- Ca6Bi2S9 (space group C2/c): r2SCAN shear modulus 35 GPa, Young modulus 86 GPa
- monoclinic GeSi₂O₆(001) slab (space group C2, #5), against: CdTe: band alignment (HSE06, as a correction to r2SCAN+rVV10) HSE06 conduction band offset relative to CdTe for the most stable surface 1.22 eV, hybrid-functional (HSE06) hole barrier ΔE_v from CdTe for the most stable surface 4.01 eV, barrier height min(Φ_e, Φ_h) from CdTe at the HSE06 level 1.22 eV
- trigonal Sc₂Ge₃Br₁₂ (space group P31m, #157), no spin: r2SCAN+rVV10 volume 29.9 Å³ per atom
- rhombohedral SnSr₂GeTe₄ (space group R-3m, #166): r2SCAN volume 34.0 Å³ per atom
- CaZn2Sb2 (space group P-3m1), (10-12) surface: r2SCAN surface energy 0.48 J m⁻²
- rhombohedral Cr₃In₂O₁₂(01-12) slab (space group R-3, #148), no spin: r2SCAN surface energy 0.38 J m⁻²
- trigonal CoBiTeO₆ (space group P-31c, #163): r2SCAN volume 12.4 Å³ per atom
- monoclinic CuAsF₆ (copper(I) hexafluoroarsenate) (space group C2/m, #12), (100) surface plane: r2SCAN surface energy 0.15 J m⁻²
- tetragonal Zn₄O₁₄Se₃ (space group I-4, #82): HSE06 calculated minimum direct band gap 4.03 eV, calculated band gap including spin-orbit coupling 3.98 eV, calculated density 3.41 g/cm³, formation energy with respect to competing phases 103 meV per atom
- monoclinic Ir₂YCs₃Te₆ (space group C2/m, #12): r2SCAN calculated density 6.69 g/cm³, formation energy with respect to competing phases 158 meV per atom, cohesive energy (E_coh) 3.69 eV/atom
- tetragonal Al₂ZnGeN₄ (space group I-4, #82): r2SCAN bulk modulus 201 GPa
- monoclinic HgBi₂O₄ (space group C2/m, #12): r2SCAN+D4 magnetic moment per atom 0.00 μB/atom
- monoclinic MoNbInO₇ (space group P2₁/m, #11): r2SCAN+rVV10 shear modulus 41 GPa, Young modulus 107 GPa
- orthorhombic OsPdO₄ (space group Cmmm, #65): r2SCAN maximum local magnetic moment 0.35 μ_B, magnetization 0.00 T, spin polarization ratio at the Fermi energy (absolute value) 0.00 %, FM stabilisation energy against the most favourable competing order -9 meV per magnetic atom
- trigonal GaTeI (space group P3m1, #156): r2SCAN+D4 energy barrier for interlayer sliding 0.81 meV/Å^2
- Ir4B3 (space group Immm): r2SCAN calculated density 16.24 g/cm³, cohesive energy (E_coh) 6.75 eV/atom, DOS at the Fermi level 0.471 per eV per atom
- NdMnGe (space group P4/nmm): r2SCAN enthalpy of formation -0.69 eV/atom
- Cs4In3AlSi2P8 (space group P21212): r2SCAN+rVV10 calculated density 4.02 g/cm³, formation energy with respect to competing phases 2 meV per atom, cohesive energy (E_coh) 3.49 eV/atom
- orthorhombic Sb₂Te₃ (antimony tritelluride) (space group Pmma, #51): r2SCAN+D4 calculated density 6.16 g/cm³, DOS at the Fermi level 0.168 per eV per atom; vs measured: Sb2Te3 (rhombohedral, R-3m): density 6.5 g/cm³
- SrO (space group P63/mmc): r2SCAN calculated minimum direct band gap 3.83 eV; vs measured: SrO (phase not stated): smallest direct gap 5.79 eV (2 K, at X)
- PtTi5O12 (space group P2/c): r2SCAN+U shear modulus 99 GPa, Young modulus 259 GPa
- tetragonal TiCd₁₄Te₁₆(001) slab (space group P-42₁m, #113): r2SCAN+rVV10 surface energy 0.32 J m⁻²
- cubic V₂MnO₇ (space group Pa-3, #205), element: O: r2SCAN+U E_f(V_O) at the surface -0.40 eV
- MoBe2 (space group I4/mmm), (001) surface: r2SCAN surface energy 2.13 J m⁻²
- BaLa2SbTe2 (space group P-3m1): r2SCAN+rVV10 volume 36.8 Å³ per atom
- monoclinic BaSb₃ (space group C2/m, #12): r2SCAN+rVV10 volume 34.9 Å³ per atom
- trigonal Hf₁₅Sc₁₄N₃₀ (space group P-3m1, #164): r2SCAN calculated density 8.99 g/cm³, formation energy with respect to competing phases 35 meV per atom, cohesive energy (E_coh) 7.07 eV/atom, DOS at the Fermi level 0.19 per eV per atom
- monoclinic Pd₂₄Cu₇TlS₁₄ (space group Cm, #8): r2SCAN calculated band-gap energy 0.00 eV
- NaTaN2 (space group Pmmn): r2SCAN+rVV10 magnetic moment per atom 0.00 μB/atom
- Sr29La2O32 (space group C2/m): r2SCAN magnetic moment per atom 0.00 μB/atom
- InGa3(BO3)4 (space group R32): r2SCAN+rVV10 volume 9.3 Å³ per atom
- orthorhombic ZnSiN2 (space group Pna21), (110) surface: r2SCAN+rVV10 (remark: may be polar) surface energy 2.57 J m⁻²